Simulation summary

compound; case; theory; remark; result
Cr at the Rh(111)/TiN(111) coincidence interface with Ti-terminated TiN; one impurity atom per 1.00 nm², near-coincidence match of 16:13 surface cells, in-plane rotation 13.9°, misfit accommodated by straining TiN -0.4% and -0.4%; DFT-r2SCAN; "not checked against measurements; an idealized interface, with no sites tried inside the TiN; the conductor would break within itself first"; solute segregation energy to the free Rh fracture surface relative to a substitutional site in bulk Rh (negative if bound) -0.26 eV
antiparallel bilayer of CdI2-type ZnBr2 on ZrSe2 with its upper layer shifted 5/6 of the cell's long diagonal from AbC CbA stacking; commensurate cell strained to a common lattice, A/B/C lettering from the lowest plane up, upper case for anions, AbC AcB at a shift of 1/3; r2SCAN+rVV10; not checked against measurements; "E_tot − E_tot(AbC AcB stacking) 42.70 meV per unit cell; spacing of the atomic planes bounding the van der Waals gap 3.556 angstrom; electrostatic potential difference (vacuum above minus vacuum below) 96.6 mV"
β-SiC; interstitial carbon (C_i), 3C polytype, charge 0, D2d symmetry, local vibrational mode: the 2nd highest of 2, 2-fold degenerate; PBEsol at r2SCAN's lattice; the ground state's spin is unsure; ν_harm 998 cm^-1
the reaction Al(N(CH3)2)F* → Al(N(CH3)2)* + F* on Al/Ru-terminated RuAl(110); -; rev-vdW-DF2; -; "Al-F separation at the saddle point for the dissociating bond 2.88 angstrom; magnitude of the imaginary frequency at the transition state in the rigid-slab approximation 32 cm^-1; transition-state net Bader charge of the adsorbate 0.22 e; ZPE correction to Ea,fwd -0.05 eV"
clean α-Al2O3(1-102) surface; ordered monolayer of the carboxylic acid C7H6O2 (R-COOH → RCOO* + H*, R = phenyl, H* on a surface anion), molecules packed at 2.74 per nm², 2 to a cell; rev-vdW-DF2; this kind of calculation missed its lab check; coating thickness t (highest atom of the surface before coating to highest atom of the monolayer, H ignored) 4.7 angstrom
gas-phase ligand exchange Sc(acac)3 + AlH3 → ScH(acac)2 + AlH2(acac); acac: acetylacetonate; ωB97X-D3(BJ); -; "entropy of reaction at 298 K and 1 bar 24.9 J/(mol K); vibrational zero-point term in ΔrH 6.4 kJ mol⁻¹"
a single Al adatom at a close-packed step of V(110); -; transition-state theory on RPBE with PBEsol's prefactor; the same calculation in r2SCAN+rVV10 missed its lab check on barriers; "per-path rate constant for interlayer hopping down the step at 25 °C 0.00013 s⁻¹; per-path rate constant for interlayer hopping down the step at 100 °C 0.30 s⁻¹; per-path rate constant for interlayer hopping down the step at 250 °C 2000 s⁻¹; per-path rate constant for interlayer hopping down the step at 400 °C 260000 s⁻¹"
solid Sr(C9H10BN6)2 (C9H10BN6 has SMILES c1cnn([BH-](n2cccn2)n2cccn2)c1); P21/c molecular crystal with 4 formula units in the primitive unit cell; PBE0-D4//rev-vdW-DF2; the same calculation in rev-vdW-DF2 missed its lab check on differences between like compounds; subl. enthalpy (298 K) 152.9 kJ mol⁻¹
Cl elimination from adsorbed SiHCl3 to adsorbed SiHCl2 on Si-terminated NbSi2(10-12) already carrying 9.1 Cl/nm²; simulation cell of 1.53 nm² in the surface plane; rev-vdW-DF2; "this method missed its lab check on clean surfaces' barriers; the layer has a lower arrangement that the search missed; the surface itself rearranges; counts from the reactant's rearranged layer; the top may be too high, as its layer is in a higher form than the reactant's; the search may have missed a lower arrangement of the layer; may include a further rebuilding of the surface"; ETS − E(gas-phase reactant) 1.81 eV
the reaction Ru(CH2CHCHCH2)(CO)3(g) + 3/8 (CH3)3CNH2(g) → Ru(s) + 11/8 CH2CHCHCH2(g) + 3/8 CH3CCH(g) + 3/2 CO2(g) + 3/8 HCN(g); -; optB88-vdW//rev-vdW-DF2; this method missed its lab check, putting depositions too far uphill; "reaction energy from total electronic energies 1.33 eV; Gibbs reaction energy at 200 °C, all gases at 1 bar each -0.33 eV; Gibbs reaction energy at 300 °C, all gases at 1 bar each -0.65 eV; Gibbs reaction energy at 400 °C, all gases at 1 bar each -0.97 eV"
clean Si0.25Ge0.75(001)-(2×1) surface; band of the antisymmetric C-H stretch of CH3 bonded to Si (2 modes per cell) at the reacting site after the step SiH3CH3(g) → SiH2CH3* + H* (at the two atoms of one dimer (bare Si and bare Si)), lateral cell size 2.5 nm²; r2SCAN+rVV10; the product may have lower forms; "harmonic wavenumber of the lowest mode in the band 3096 cm^-1; harmonic frequency ω of the band's highest-frequency mode 3105 cm^-1"
the gas-phase dissociation Zr(OMe)4(PH3) → Zr(OMe)4 + PH3; -; PBE0-D3(BJ)//ωB97X-D3(BJ); not checked against measurements; bond strength (BDE, 0 K) 0.11 eV
amorphous In-Ga oxide (In:Ga = 1:1); "In atom (bonded to 4 O; to 5 O without the defect; 2.55 Å from the defect) at an O vacancy holding one H (charge +1; as H on metal; the missing O was bonded to 3 In and 1 Ga; nearest metals In at 2.0 Å, In at 2.1 Å, Ga at 2.4 Å, In at 2.6 Å and In at 3.8 Å)"; DFT-r2SCAN; "not checked against measurements; a learned potential made the glass; without the cell's charged background, about 0.2 eV higher per unit of positive charge; with the core hole its sign may differ"; "initial-state In 1s core-level binding energy shift relative to the In average in the defect-free film 0.41 eV; initial-state In 1s core-level binding energy shift relative to the same atom in the defect-free structure 0.23 eV"
S diffusion along the coincidence interface of Rh(111) with bcc Ta(110); 6:5 surface cells in registry, relative rotation 19.5°, tantalum strained by -0.4% and -2.4%; RPBE; "the same calculation in r2SCAN missed its lab check; an idealized interface; may depend on the cell's width; metastable, as the host can rebuild around the defect; the defect probably lies lower away from the interface"; segregation energy referenced to the solute's lowest-energy site in bulk Rh (negative values favor segregation) -0.89 eV
substitutional Cu on Si sites at the (111) twin boundary of MnP-type NiSi; 1 solute atom per 1.14 nm²; RPBE; "not checked against measurements; the cut leaves faces that lie above the crystal's plain ones"; ΔW_sep per solute atom (Rice-Wang), solute at the most stable site of either fracture surface, negative for embrittlement -0.66 eV
Ruddlesden-Popper Sr5Ti4O13 with 1 Sr replaced by La and 1 Ti replaced by Sc per 2 formula units; lowest-energy ordering found, stress-free, P1 symmetry, axes from the undistorted Ruddlesden-Popper structure (a ≤ b), single-domain clamped crystal at 0 K; r2SCAN+rVV10 with PBEsol's Born charges and ε∞; "this method missed its lab check; a very soft mode makes the permittivity uncertain along one axis; functionals disagree over twofold along one direction; the cell is polar, so this may be a frozen ferroelectric's response"; "Tr(ε_static)/3 222; static dielectric tensor component εaa 471; static dielectric constant along b 160; total (ionic + electronic) dielectric constant in the c direction 36.3"